Computed values

* Mg2TeSe (P3m1, #156): r2SCAN+rVV10 and r2SCAN largest longitudinal e 0.42 C/m², largest longitudinal d 10.1 pC/N, largest shear d 15.0 pC/N, size of hydrostatic d 1.1 pC/N, largest longitudinal g 140 mV m/N, largest thickness coupling k2 3.7 %
* Li2SrSiO4 (P3121): DFT (r2SCAN) largest longitudinal e 0.19 C/m², largest longitudinal d 1.7 pC/N, largest shear d 3.5 pC/N, size of hydrostatic d 0.0 pC/N, largest longitudinal g 24.0 mV m/N, largest thickness coupling k2 0.3 %
* Lu4Ca3O9 (R3, #146): DFT (r2SCAN) largest longitudinal e 0.47 C/m², largest longitudinal d 5.0 pC/N, largest shear d 10.3 pC/N, size of hydrostatic d 0.5 pC/N, largest longitudinal g 35.6 mV m/N, largest thickness coupling k2 0.8 %
* MgCaBaAs2 (Cmc21, #36): r2SCAN+rVV10 and r2SCAN largest longitudinal e 0.60 C/m², largest longitudinal d 13.1 pC/N, largest shear d 20.3 pC/N, size of hydrostatic d 4.3 pC/N, largest longitudinal g 76.7 mV m/N, largest thickness coupling k2 3.5 %
* AlGaN2 (Pmc21, #26): DFT (r2SCAN) largest longitudinal e 1.03 C/m², largest longitudinal d 3.3 pC/N, largest shear d 4.4 pC/N, size of hydrostatic d 0.2 pC/N, largest longitudinal g 36.7 mV m/N, largest thickness coupling k2 3.0 %
* ZnMgGeO4 (P4122, #91): DFT (r2SCAN) largest longitudinal e 0.00 C/m², largest longitudinal d 0.0 pC/N, largest shear d 0.3 pC/N, size of hydrostatic d 0.0 pC/N, largest longitudinal g 0.0 mV m/N, largest thickness coupling k2 0.0 %
* Ga3ScN4 (Cm, #8): DFT (r2SCAN) largest longitudinal e 1.02 C/m², largest longitudinal d 5.7 pC/N, largest shear d 8.3 pC/N, size of hydrostatic d 0.6 pC/N, largest longitudinal g 50.4 mV m/N, largest thickness coupling k2 3.4 %
* AgBS2 (I-42d): DFT (r2SCAN) largest longitudinal e 0.27 C/m², size of hydrostatic d 0.0 pC/N, largest longitudinal g 79.9 mV m/N, largest thickness coupling k2 0.6 %, largest clamped film e31f 0.43 C/m², largest harvesting figure 2.2 GPa
* Cd4OS3 (Pmn21, #31): DFT (r2SCAN) largest longitudinal e 0.65 C/m², largest longitudinal d 14.1 pC/N, largest shear d 20.6 pC/N, size of hydrostatic d 0.0 pC/N, largest longitudinal g 135 mV m/N, largest thickness coupling k2 4.4 %
* In2Te3 (Imm2): r2SCAN+rVV10 and r2SCAN largest longitudinal e 0.30 C/m², largest longitudinal d 7.0 pC/N, largest shear d 13.0 pC/N, size of hydrostatic d 4.7 pC/N, largest longitudinal g 67.0 mV m/N, largest thickness coupling k2 1.7 %
* SnGeSiO6 (P312, #149): DFT (r2SCAN) largest longitudinal e 0.13 C/m², largest longitudinal d 0.5 pC/N, largest shear d 1.1 pC/N, size of hydrostatic d 0.0 pC/N, largest longitudinal g 4.8 mV m/N, largest thickness coupling k2 0.0 %
* Zn3MgS4 (P-43m, #215): DFT (r2SCAN) largest longitudinal e 0.21 C/m², largest longitudinal d 2.4 pC/N, largest shear d 4.2 pC/N, size of hydrostatic d 0.0 pC/N, largest longitudinal g 34.0 mV m/N, largest thickness coupling k2 0.5 %
* HfMgBa2S5 (Cmc21, #36): r2SCAN+rVV10 and r2SCAN largest longitudinal e 0.55 C/m², largest longitudinal d 11.2 pC/N, largest shear d 11.0 pC/N, size of hydrostatic d 5.4 pC/N, largest longitudinal g 92.6 mV m/N, largest thickness coupling k2 3.8 %
* PdRuHf2Sb2 (I-42d, #122): DFT (r2SCAN) largest longitudinal e 0.31 C/m², largest longitudinal d 2.2 pC/N, largest shear d 4.6 pC/N, size of hydrostatic d 0.0 pC/N, largest longitudinal g 10.9 mV m/N, largest thickness coupling k2 0.2 %
* dipotassium disulfide (K2S2) (P-62m, #189): r2SCAN+rVV10 and r2SCAN largest longitudinal e 0.05 C/m², largest longitudinal d 2.5 pC/N, largest shear d 5.0 pC/N, size of hydrostatic d 0.0 pC/N, largest longitudinal g 60.5 mV m/N, largest thickness coupling k2 0.1 %
* Ag2SrSiSeS3 (P1, #1): DFT (r2SCAN) largest longitudinal e 0.44 C/m², largest longitudinal d 11.3 pC/N, largest shear d 20.1 pC/N, size of hydrostatic d 2.6 pC/N, largest longitudinal g 81.9 mV m/N, largest thickness coupling k2 1.9 %